Q: What does HSE06+D3 give for Ca$_2$CdI$_6$ in P-31m?
A: The volume is 40.7 Å^3/atom.

Q: What does PET-OMat-S (machine-learned potential) give for PdNi$_4$ in I4/mmm?
A: The volume is 11.8 Å^3/atom.

Task: estimate the PBEsol result for RuCoNi$_2$ in P-6m2.
Answer: volume 11.3 Å^3/atom

Q: What does r2SCAN give for Sc$_6$Se$_2$Te$_3$S in C2?
A: The volume is 22.7 Å^3/atom.

Q: What does PET-MAD-S 1.6 (machine-learned potential) give for Cd2SnSiP4 in Ama2?
A: The volume is 23.4 Å^3/atom.

Q: What does r2SCAN give for TaMo$_{10}$ in C2/m?
A: The volume is 15.8 Å^3/atom.

Task: estimate the EAM (force field) result for Co$_3$CuAl in P2/m.
Answer: volume 12.2 Å^3/atom

Task: estimate the PBEsol result for PtPd$_3$Au$_2$ in P4/mmm.
Answer: volume 15.4 Å^3/atom